DFT results

orthorhombic Li₅AgCu₄ (space group Cmmm), -1.5% strain applied along the [100] axis by HSE12 => theoretical band gap 0.00 eV
CuGaC4P2N2 (space group Cmm2) by r²SCAN => energy of formation 0.62 eV/atom